First-principles data

Compound	Space group	System	Method	Remark	Result	expt.
Ta₅Ru₆Cu	Immm, orthorhombic	neutral Va_{Ta} (site 1 of 3), 24-atom cell, from the pure elements	r²SCAN	-	E_form 2.12 eV	-
La₂Y₂Ge₂O	I4/mmm, tetragonal	N_{O}, 1 in 5	HSE12	doubtful: the average over energy may be far from the value at the Fermi level itself, and can even change the other way	D(E) averaged from about 0.4 eV below to about 0.4 eV above E_F 0.567 states/eV per atom	-
In₄AlN₅	Cm, monoclinic	neutral Va_{N} (site 1 of 5), 30-atom cell, from the pure elements	r²SCAN	-	E_form 2.42 eV	-
Ti₄Ru₃Cu	Pmmm, orthorhombic	Hf_{Ti} (next to 4 Cu and 4 Ru), 1 in 16	r²SCAN	-	lattice parameter along the a axis 3.077 Å; b-axis lattice constant 4.340 Å; unit cell dimension c 8.706 Å; average distance from the impurity site to the 8 nearest atoms 2.725 Å; atomic volume change ΔΩ/Ω_0 1.122 %	-
CuIn₄MnSe₈	R3m, rhombohedral	-	LDA	-	D(E) averaged from about 0.4 eV below to about 0.4 eV above E_F 0.261 states/eV per atom; spin polarization P close to the Fermi level 13.93 %; highest spin magnetic moment among all atomic sites 3.728 μ_B	-
SrCaTe₄	P4/nbm, tetragonal	(100) surface plane, 13.7 Å film	MACE-MPA-0 (machine-learned potential)	-	surface energy γ 0.36 J m-2	-
Co5Cu	Pmn21	Fe substituting for Co (next to 10 Co and 2 Cu), 10% Fe	PBEsol	-	lattice parameter along the a axis 2.472 Å; b-axis lattice constant 12.06 Å; unit cell dimension c 4.268 Å; average distance from the impurity site to the 12 nearest atoms 2.475 Å; atomic volume change ΔΩ/Ω_0 0.621 %	-
BaSrF₂	R3̄m, rhombohedral	-	r²SCAN+SOC	-	mean atomic volume 28.4 A^3/atom	-
SrTiO₃	P2₁/m, monoclinic	(100) surface plane, 5.4 Å film	HSE06	-	calculated lowest direct bandgap 4.656 eV	bulk SrTiO3 (Pm-3m): smallest direct gap 3.74 eV (photoelectrolysis quantum efficiency)
γ-CuI	F-43m	(110) surface, 12.6 Å film	PBEsol	-	surface energy γ 0.16 J m-2	-
ScGe₂	Cmcm, orthorhombic	(001) surface plane, 3.8 Å film	r²SCAN+SOC	-	D(E) averaged from about 0.2 eV below to about 0.2 eV above E_F 0.190 states/eV per atom	-
ZrGe₂Si₃N₈	Imm2, orthorhombic	C_{N} (next to 1 Ge and 3 Si), 1 in 16	r²SCAN	-	substitution energy 3.36 eV	-